First-principles data

We ran hybrid DFT (HSE06) on Mg4HgO5 [C2/m] and found that its calculated direct gap E_g^dir is 3.49 eV.

We ran AMSET (on r²SCAN's bands) on tetragonal Sc3InS6 [I4_1/amd] (light: lamp, lifetime: 1, gap: HSE06, bands: semilocal) and found that its electron mobility in the cell is 91.8 cm² V⁻¹ s⁻¹ and its hole mobility μ_p in the solar cell is 10.0 cm² V⁻¹ s⁻¹.

When the (11-20) surface of HgCd4S5 [R3m] is calculated with r²SCAN+rVV10, the IP is 6.08 eV.

When orthorhombic NbVCr [Imma] is calculated with DFT (r2SCAN) (remark: the magnetic order is undecided), the maximum on-site magnetic moment is 0.24 μB, the saturation magnetization is 0.00 T, the absolute DOS spin polarization at E_F is 0.00 % and the energy change from FM to the most stable non-FM ordering is 0.0 meV per magnetic atom.

When tetragonal Ti3WC4 [I4/mmm] is calculated with DFT (r2SCAN), the bulk modulus B_0 is 301 GPa.

When Sr2TeF2 [I4/mmm] is calculated with diffusion Monte Carlo on cohesion (with LDA's fixed nodes, against r²SCAN+rVV10), the DMC correction to the cohesive energy is -0.15 eV per atom.

When Ni2V4O9 [Cc] is calculated with derived from the RPA on the spins' coupling (on r²SCAN+U's orbitals), the RPA energy of the ferromagnetic state relative to the most stable antiparallel order is 25 meV per magnetic atom.

We ran DFT (r2SCAN) on tetragonal ZnIn2SnP4 [I-4] and found that its total magnetic moment per atom is 0.00 μB per atom.